Simulation summary

At the r2SCAN meta-GGA level, a Nb<sub>4</sub>B<sub>2</sub>SnS(11-20) slab [P-6m2] (4.9 Å thick film) shows a surface energy of 2.4 J/m2.

According to r2SCAN meta-GGA, Sn<sub>Si</sub> (site 1 of 3) in Ta<sub>5</sub>Si<sub>3</sub> [Fmmm] (on 1 of 12 sublattice sites) has a near-Fermi-level density of states (DOS, window half-width ≈ 0.4 eV) of 0.340 states/eV per atom.

At the PET-OMat-S+D3(BJ) (machine-learned potential) level, neutral V<sub>Mg</sub> (next to 4 S) in Mg<sub>2</sub>Zn<sub>2</sub>S<sub>3</sub>Se [Pm] (relative to the pure elements, supercell of 32 atoms) shows an E<sub>form</sub> of 5.9 eV.

At the PET-OMat-S (machine-learned potential) level, Ru<sub>Ge</sub> in chalcopyrite MgGeAs<sub>2</sub> (on 1 of 8 sublattice sites) shows a substitution energy E<sub>sub</sub> of 1.4 eV.

According to DD-r²SCANH, Mn<sub>Cd</sub> (site 1 of 5) in Cd<sub>5</sub>HgS<sub>3</sub>Se<sub>3</sub> [P3m1] (on 1 of 15 sublattice sites) has a theoretical largest spacing between adjacent energy levels near the Fermi level of 1.370 eV, a theoretical HOMO-LUMO energy gap ΔE<sub>HL</sub> of 1.370 eV, a total spin moment per cell of 5 μ_B and a largest atomic spin magnetic moment of 4.503 μ_B.

At the DFT (PBEsol) level, a neutral Ti vacancy (site 4 of 4) in Ti4CuAl5 [P3m1] (40-atom cell) shows a near-Fermi-level density of states (DOS, window half-width ≈ 0.4 eV) of 0.762 states/eV per atom.

At the DFT (PBEsol) level, a film with its surfaces parallel to the (001) planes of Ni<sub>2</sub>PtF<sub>8</sub> (roughly 8 angstroms thick, using the ordered phase's crystallographic axes, outermost fluorine atoms replaced by chlorine) shows a magnetization M of 0.4 μB/atom.

According to r2SCAN meta-GGA, Sn substituting for Si in ZrCo3Si2 [P6/mmm] (1 in 12) has a substitution energy E<sub>sub</sub> of 2.8 eV.

At the DFT (PBEsol) level, Sn<sub>2</sub>PbGe<sub>2</sub>STe<sub>4</sub> [P1] shows a median photon energy hν for optical transitions of 1.518 eV and an energy of mixing ΔE<sub>mix</sub> (reference states: Sn<sub>2</sub>Ge<sub>3</sub>STe<sub>4</sub> and Sn<sub>2</sub>Pb<sub>3</sub>STe<sub>4</sub>, both in space group Cm) of -0.031 meV per atom.

According to HSE06 hybrid DFT, MgHfZn [P4/nmm] (remark: doubtful: it includes the strain energy of another functional's geometry) has a ΔE<sub>f</sub> of -0.1 eV atom⁻¹.

At the HSE06 hybrid DFT level, a Hf<sub>2</sub>CSi(11-20) slab [P6<sub>3</sub>/mmc] (8.1 Å thick film) (remark: doubtful) shows a near-Fermi-level density of states (DOS, window half-width ≈ 0.2 eV) of 0.443 states/eV per atom.

At the vdW-DF level, a Ni<sub>4</sub>CuSn(100) slab [C2/m] (11.5 Å thick film) shows a near-Fermi-level density of states (DOS, window half-width ≈ 0.2 eV) of 1.132 states/eV per atom.